{"formula": "non-crystalline In-Ga oxide of metal composition In:Ga = 1:5", "case": "O atom (bonded to 3 Ga; 2.62 Å from the defect) at an O vacancy holding two H (charge 0; as two H on metals; the missing O was bonded to 3 Ga; nearest metals Ga at 1.9 Å, Ga at 1.9 Å, Ga at 2.1 Å, Ga at 3.1 Å and Ga at 3.6 Å)", "xc": "LAK on r2SCAN geometries", "remark": "such values missed their lab check; a learned potential made the glass", "oxygen-17 quadrupolar coupling C_Q [MHz]": 5.00}
{"formula": "a-InGaZnO (In:Ga:Zn = 2:1:1)", "case": "O atom (bonded to 3 In and 1 Ga; 2.55 Å from the defect) at an O vacancy holding one H (charge -1; as H on metal; the missing O was bonded to 1 In, 2 Ga and 1 Zn; nearest metals Ga at 1.6 Å, Ga at 1.6 Å, Zn at 2.1 Å, In at 2.1 Å and In at 3.7 Å)", "xc": "HSE06 on r2SCAN geometries", "remark": "such values missed their lab check; a learned potential made the glass; it may ionize in a larger cell; metals trap two of the electrons, and in HSE06 such forms are almost never as stable as charge +1", "oxygen-17 quadrupolar coupling C_Q [MHz]": -1.85}
{"formula": "non-crystalline In-Zn oxide of metal composition In:Zn = 1:1", "case": "O atom (bonded to 2 In and 2 Zn; 3.01 Å from the defect) at an O vacancy with one H 2.3 Å away (charge -1; as H on metal; the missing O was bonded to 1 In and 3 Zn; the metals nearest to the vacant site are In at 1.9 Å, Zn at 2.0 Å, Zn at 2.2 Å, Zn at 2.2 Å and In at 3.0 Å)", "xc": "r²SCAN", "remark": "such values missed their lab check; a learned potential made the glass; it may ionize in a larger cell; metals trap two of the electrons, and in HSE06 such forms are almost never as stable as charge +1", "oxygen-17 quadrupolar coupling C_Q [MHz]": 1.95, "asymmetry ηQ of the quadrupole coupling tensor": 0.80}
{"formula": "a-InGaZnO (In:Ga:Zn = 3:2:1)", "case": "O atom (bonded to 1 In and 2 Ga; 2.74 Å from the defect) at an O vacancy (charge 0; the missing O was bonded to 2 In and 2 Ga; nearest metals Ga at 1.7 Å, Ga at 1.8 Å, In at 2.0 Å, In at 2.4 Å and In at 3.5 Å)", "xc": "LAK on r2SCAN geometries", "remark": "such values missed their lab check; a learned potential made the glass; includes a lasting rearrangement of the glass", "oxygen-17 quadrupolar coupling C_Q [MHz]": 4.55}
{"formula": "non-crystalline Ga-Zn oxide of metal composition Ga:Zn = 1:2", "case": "O atom (bonded to 2 Ga and 1 Zn; 3.75 Å from the defect) at interstitial H (charge +1; as a hydroxyl; nearest metals Ga at 2.5 Å, Zn at 2.5 Å, Zn at 2.8 Å, Ga at 3.0 Å and Zn at 3.3 Å)", "xc": "LAK on r2SCAN geometries", "remark": "such values missed their lab check; a learned potential made the glass; includes a lasting rearrangement of the glass", "oxygen-17 quadrupolar coupling C_Q [MHz]": 5.25}
{"formula": "a-InGaZnO (In:Ga:Zn = 2:3:1)", "case": "O atom (bonded to 2 In and 1 Ga; 3.50 Å from the defect) at an O vacancy holding one H (charge -1; as H on metal; the missing O was bonded to 1 In and 2 Ga; nearest metals Ga at 1.7 Å, In at 1.8 Å, Ga at 2.1 Å, Ga at 3.0 Å and Ga at 3.5 Å)", "xc": "LAK on r2SCAN geometries", "remark": "such values missed their lab check; a learned potential made the glass; the structure isn't a minimum in HSE06; metals trap two of the electrons, and in HSE06 such forms are almost never as stable as charge +1; includes a lasting rearrangement of the glass", "oxygen-17 quadrupolar coupling C_Q [MHz]": 3.73}
{"formula": "non-crystalline Ga-Zn oxide of metal composition Ga:Zn = 1:1", "case": "O atom (of a hydroxyl; neighbours Ga at 1.87 Å (which has 4 O), Zn at 2.00 Å (4 O); H at 0.966 Å; 0.97 Å from the defect) at interstitial H (charge +1; as a hydroxyl; nearest metals Ga at 2.4 Å, Zn at 2.6 Å, Ga at 3.2 Å, Zn at 3.4 Å and Zn at 3.6 Å)", "xc": "r²SCAN", "remark": "such values missed their lab check; a learned potential made the glass; includes a lasting rearrangement of the glass; the sign means little, as η is near 1", "oxygen-17 quadrupolar coupling C_Q [MHz]": 7.09, "asymmetry ηQ of the quadrupole coupling tensor": 0.90}
{"formula": "a-InGaZnO (In:Ga:Zn = 4:1:1)", "case": "O atom (bonded to 3 In; 2.90 Å from the defect) at an O vacancy with one H 4.0 Å away (charge -1; as H on metal; the missing O was bonded to 4 In; the metals nearest to the vacant site are In at 1.7 Å, In at 1.9 Å, In at 2.0 Å, Zn at 3.7 Å and Ga at 3.8 Å)", "xc": "LAK on r2SCAN geometries", "remark": "such values missed their lab check; a learned potential made the glass; metals trap two of the electrons, and in HSE06 such forms are almost never as stable as charge +1", "oxygen-17 quadrupolar coupling C_Q [MHz]": 3.93}
{"formula": "non-crystalline Ga-Zn oxide of metal composition Ga:Zn = 2:1", "case": "O atom (bonded to 2 Ga and 1 Zn at 1.82 to 1.92 Å), no defects, quench #7", "xc": "HSE06 on r2SCAN geometries", "remark": "such values missed their lab check; a learned potential made the glass", "oxygen-17 quadrupolar coupling C_Q [MHz]": 5.20}
{"formula": "non-crystalline In-Ga oxide of metal composition In:Ga = 2:1", "case": "O atom (bonded to 3 In and 1 Ga; 3.07 Å from the defect) at an O vacancy holding one H (charge -1; as H on metal; the missing O was bonded to 2 In and 1 Ga; nearest metals In at 1.6 Å, Ga at 1.8 Å, In at 2.2 Å, In at 3.5 Å and In at 3.5 Å)", "xc": "HSE06 on r2SCAN geometries", "remark": "such values missed their lab check; a learned potential made the glass; it may ionize in a larger cell; metals trap two of the electrons, and in HSE06 such forms are almost never as stable as charge +1", "oxygen-17 quadrupolar coupling C_Q [MHz]": 2.04}
{"formula": "non-crystalline In-Zn oxide of metal composition In:Zn = 2:1", "case": "O atom (bonded to 1 In and 3 Zn; 2.74 Å from the defect) at interstitial H (charge -1; as H on metal; nearest metals In at 1.9 Å, In at 2.0 Å, In at 2.2 Å, In at 3.0 Å and Zn at 3.3 Å)", "xc": "LAK on r2SCAN geometries", "remark": "such values missed their lab check; a learned potential made the glass; usually not the lowest form at this charge; includes a lasting rearrangement of the glass", "oxygen-17 quadrupolar coupling C_Q [MHz]": -1.82}
{"formula": "a-InGaZnO (In:Ga:Zn = 4:2:3)", "case": "O atom (bonded to 1 In, 1 Ga and 2 Zn; 3.71 Å from the defect) at interstitial H (charge +1; as a hydroxyl; nearest metals In at 2.6 Å, In at 2.7 Å, In at 2.8 Å, In at 2.9 Å and Ga at 3.1 Å)", "xc": "HSE06 on r2SCAN geometries", "remark": "such values missed their lab check; a learned potential made the glass", "oxygen-17 quadrupolar coupling C_Q [MHz]": -2.48}
{"formula": "amorphous In-Ga oxide (In:Ga = 1:2)", "case": "O atom (bonded to 2 In and 2 Ga; to 2 In and 1 Ga without the defect; 2.64 Å from the defect) at an O vacancy holding two H (charge +2; as one H on metal and a hydroxyl; the missing O was bonded to 3 Ga; nearest metals Ga at 2.0 Å, Ga at 2.1 Å, Ga at 2.3 Å, Ga at 2.8 Å and Ga at 3.1 Å)", "xc": "r²SCAN", "remark": "such values missed their lab check; a learned potential made the glass", "oxygen-17 quadrupolar coupling C_Q [MHz]": 3.74, "asymmetry ηQ of the quadrupole coupling tensor": 0.72}
{"formula": "non-crystalline In-Zn oxide of metal composition In:Zn = 5:1", "case": "O atom (bonded to 3 In and 2 Zn at 2.09 to 2.61 Å), no defects, quench #3", "xc": "HSE06 on r2SCAN geometries", "remark": "such values missed their lab check; a learned potential made the glass", "oxygen-17 quadrupolar coupling C_Q [MHz]": 2.18}
{"formula": "non-crystalline InGaZnO4 formed by cooling at 3 kelvin per picosecond", "case": "O atom (bonded to 2 In and 1 Ga; 3.47 Å from the defect) at interstitial H (charge +1; as a hydroxyl; nearest metals Ga at 2.4 Å, Zn at 2.5 Å, In at 2.9 Å, Zn at 3.0 Å and Ga at 3.3 Å)", "xc": "HSE06 on r2SCAN geometries", "remark": "such values missed their lab check; a learned potential made the glass", "oxygen-17 quadrupolar coupling C_Q [MHz]": 4.09}
{"formula": "non-crystalline Ga2O3", "case": "O atom (bonded to 3 Ga at 1.84 to 1.96 Å), no defects, quench #8", "xc": "HSE06 on r2SCAN geometries", "remark": "such values missed their lab check; a learned potential made the glass", "oxygen-17 quadrupolar coupling C_Q [MHz]": 3.18}